formula & system & functional & remark & atoms-in-molecules (AIM) charge on C in the ground state [e] & Bader charge on core-ionised C, counting the hole's positive charge [e] & Bader electrons gained by the adsorbate upon core-hole creation (overestimates the charge transfer) \\
\hline
α-cristobalite SiO$_{2}$(101) slab with single (Q3) silanols at a coverage of 4.9 nm⁻² & C atom (in C5H5MgO3; bonded to H, 2 C and Mg) of the adsorbed product of the step O-Mg(C5H5)* + O3 → O-Mg(C5H5O3)* (earlier: MgCp2 binds at O-H and loses Cp as CpH), coverage = 0.61/nm2 & r²SCAN on r²SCAN+rVV10 geometries & the product may have lower forms & -0.42 & -1.20 & 0.09 \\